Computed values

Crystal & Space group & System & Method & Remark & Result \\
\hline
Cr5Se6S2 & C2/m & wavelength: 633, thickness: 10 & r²SCAN & - & color coordinate difference a* − b* 4.6 \\
CuGeAsS & R3m & - & Boltzmann equation in r2SCAN & without scattering by electrons & max/min LTC anisotropy at room temperature (DFT-r2SCAN + BTE) 1.19; lowest directional κ_L at room temperature (r2SCAN, phonon BTE) 12.99 W/mK; r2SCAN direction-averaged lattice thermal conductivity κ_L at room temperature 14.61 W/mK \\